Simulation summary

formula  symmetry  case  method  remark  result
wurtzite GaN  P63mc  Be on Ga's site next to interstitial F, in its lowest form at each charge  r²SCAN  not checked against measurements  charge-state -1 relaxation volume, Fermi level pinned to the valence band edge 4.3 Å³; relaxation volume at charge -1, Fermi level at the bottom of the conduction band -1.5 Å³; formation energy shift per percent of tensile biaxial (001) strain, q = -1, at EF = EV 122 meV/%; rate of change of the formation energy with uniaxial-stress tensile strain along [100], q = -1, Fermi energy at the valence band edge, lowest value over orientations 30 meV/%; maximum strain derivative of the defect formation energy over orientations, uniaxial tension along [100], charge state -1, Fermi level at the VBM 47 meV/%
HfSiO4  I41/amd  Y on Hf's site next to a vacancy of O, in its lowest form at each charge  HSE  not checked against measurements  charge-state +1 relaxation volume, Fermi level pinned to the valence band edge 8.2 Å³; relaxation volume at charge +1, Fermi level at the bottom of the conduction band 12.1 Å³; formation energy shift per percent of tensile biaxial (001) strain, q = +1, at EF = EV -128 meV/%; rate of change of the formation energy with uniaxial-stress tensile strain along [100], q = +1, Fermi energy at the valence band edge, lowest value over orientations -116 meV/%; maximum strain derivative of the defect formation energy over orientations, uniaxial tension along [100], charge state +1, Fermi level at the VBM -6 meV/%